Simulation summary

Crystal, Symmetry, Case, Theory, Volume [Å³/atom]
Zn2HgMgS4, R3m, -1.2% biaxial strain in the (0001) plane, r2SCAN, 21.5
Mo2Si3C5, R3m, -1% uniaxial strain along [0001], SevenNet-l3i5 (machine-learned potential), 11.4